crystal & system & theory & remark & energy of the molecule beside the bond before it reacts (relative to the free gas and the empty glass) [eV] \\
\hline
Si27C18O45H54 model of organosilicate glass (SiCOH) with a methyl-to-silicon ratio of 2:3 & reaction Si-CH3 + H2 → Si-H + CH4 of one molecule with one Si-CH3 bond, attack at the Si of one SiO3C1 unit, 1.83 Å bond taken as typical, leaving C attached to 3 H and 1 Si at 109°, 111° and 112° to this bond & r2SCAN+rVV10 & not checked against measurements; the glass is a bond-switching model & -0.04 \\
amorphous SiCN:H dielectric whose H atomic fraction is 39% (represented by Si36N22C28H54) & reaction Si-H + H2O → Si-OH + H2 of one molecule with one Si-H bond, one site selected for low TS energy, d(Si–H) = 1.49 Å, attacked Si with 1 H, 2 N and 1 C neighbors, leaving H with 1 Si & r2SCAN+rVV10 & not checked against measurements; the glass is a bond-switching model & -0.42 \\